Ba1 Hf2 O7 S1 Sr3 (space group Cmmm) was studied in r²SCAN, where its G-modulus equals 66 GPa and its Young modulus equals 165 GPa.
Within r²SCAN, Ge2 Pd1 Zr5 (space group Cmcm) is found to have a calculated VBM–CBM gap of 0.0 eV.